* clean (110)-oriented InAs surface, reaction GaCl(g) → GaCl* (adsorption of a growth species), cell cross-section 1.57 nm² parallel to the surface: RPBE//r2SCAN+rVV10 (remark: not checked against measurements) energy of adsorption (negative when energetically favourable) -0.46 eV
* atomic S on the Pt(111) surface, 2.1 S atoms/nm², most stable site: BEEF-vdW on rescaled rev-vdW-DF2 geometries (remark: the same calculation in rev-vdW-DF2 missed its lab check on pure metals) binding energy of S on the surface with respect to gaseous H$_2$S − H$_2$ (negative when exothermic) -1.80 eV
* atomic P on the ferromagnetic Ni(100) surface, 1.8 P atoms/nm², most stable site: RPBE on rescaled rev-vdW-DF2 geometries (remark: the same calculation in rev-vdW-DF2 missed its lab check on pure metals) ΔE_P = E(P*) + (3/2) E(H$_2$, gas) − E(*) − E(PH$_3$, gas) -1.97 eV
* atomic F adsorbate on the Al-terminated NiAl (100) facet, most favorable site, 1.5 F atoms nm⁻²: RPBE on rescaled rev-vdW-DF2 geometries (remark: the same calculation in rev-vdW-DF2 missed its lab check on pure metals; the clean slab may be magnetic) adsorption energy of F from gaseous HF with release of ½ H$_2$(g), negative for exothermic adsorption -2.04 eV
* atomic F on the N-terminated ε-TaN(10-11) surface, 1.2 F atoms/nm², most stable site: r2SCAN+rVV10 on rescaled rev-vdW-DF2 geometries (remark: the same calculation in rev-vdW-DF2 missed its lab check on pure metals) adsorption energy of F from gaseous HF with release of ½ H$_2$(g), negative for exothermic adsorption -2.59 eV
* S(ads) on the (Al,Rh)-terminated (110) face of RhAl, most favorable site, 1.3 S atoms nm⁻²: rev-vdW-DF2 (remark: this method missed its lab check on pure metals) binding energy of S on the surface with respect to gaseous H$_2$S − H$_2$ (negative when exothermic) -1.57 eV
* B(ads) on the (Si,Ti)-terminated (210) face of TiSi, axes b < c < a, 1.0 B atoms/nm², most stable site: r2SCAN+rVV10 on rescaled rev-vdW-DF2 geometries (remark: the same calculation in rev-vdW-DF2 missed its lab check on pure metals) ΔE_B = E(B*) + (3/2) E(H$_2$, gas) − E(*) − E(BH$_3$, gas) 0.61 eV
* adsorbate-free GaP(110), reaction InCH3(g) → InCH3* (adsorption of a growth species), calculated in a cell of 1.25 square nanometers: RPBE//r2SCAN+rVV10 (remark: not checked against measurements) binding energy of the adsorbate (negative if bound) -1.21 eV
* H-covered AlN(0001), reaction InCH3(g) → InCH3* (adsorption of a growth species), H on three top atoms in four, 1.00 nm² cell: RPBE//r2SCAN+rVV10 (remark: not checked against measurements) energy of adsorption (negative when energetically favourable) -1.86 eV
* atomic F on the Ti(0001) surface, 1.9 F atoms/nm², most stable site: RPBE on rescaled rev-vdW-DF2 geometries (remark: the same calculation in rev-vdW-DF2 missed its lab check on pure metals; magnetic, but relaxed without spin) adsorption energy of F from gaseous HF with release of ½ H$_2$(g), negative for exothermic adsorption -2.59 eV
* InN(0001) 2×2 (N adatoms, H-covered), reaction InCH3(g) → InCH3* (adsorption of a growth species), cell cross-section 1.30 nm² parallel to the surface: RPBE//r2SCAN+rVV10 (remark: not checked against measurements; a bond of the slab itself opens) energy of adsorption (negative when energetically favourable) -1.26 eV
* atomic F on the Si-terminated ZrSi2(021) surface, axes c < a < b, 1.6 F atoms/nm², most stable site: rev-vdW-DF2 (remark: this method missed its lab check on pure metals) adsorption energy of F from gaseous HF with release of ½ H$_2$(g), negative for exothermic adsorption -1.44 eV
* atomic H on the Mo(111) surface, 1.9 H atoms/nm², most stable site: RPBE on rescaled rev-vdW-DF2 geometries (remark: the same calculation in rev-vdW-DF2 missed its lab check on pure metals) ΔE_H = E(H*) − E(*) − ½ E(H$_2$, gas) -0.48 eV
* one HF molecule on suspended single-layer 1H-MoS$_2$ containing an S divacancy made of one vacancy per face, as close together as possible: rev-vdW-DF2 on r2SCAN+rVV10 geometries (remark: r2SCAN+rVV10 missed its lab check on the few such cases measured; the molecule can also react with the sheet) physisorption energy (negative if bound) -0.193 eV
* atomic O on the Ni-terminated δ-Ni2Si(100) surface, axes b < a < c, 1.9 O atoms/nm², most stable site: rev-vdW-DF2 (remark: this method missed its lab check on pure metals; the clean slab may be magnetic) binding energy of O on the surface with respect to gaseous H$_2$O − H$_2$ (negative when exothermic) -0.28 eV
* one HF molecule on free-standing monolayer h-BN with a triangular 16-atom hole (ten B and six N) whose 12 rim atoms are replaced by O, inequivalent top and bottom sides of the relaxed defect, top assigned to one of them by convention: HSE06-D3(BJ) on r2SCAN+rVV10 geometries (remark: r2SCAN+rVV10 missed its lab check on the few such cases measured) ΔE$_{ads}$ for physisorption on the top side, negative when bound -0.350 eV, adsorption energy (in its physisorption well on the way out below, negative if bound) -0.310 eV
* atomic B on the Al-terminated γ-TiAl(110) surface, indices of the four-atom cell, 1.5 B atoms/nm², most stable site: BEEF-vdW on rescaled rev-vdW-DF2 geometries (remark: the same calculation in rev-vdW-DF2 missed its lab check on pure metals) ΔE_B = E(B*) + (3/2) E(H$_2$, gas) − E(*) − E(BH$_3$, gas) -0.20 eV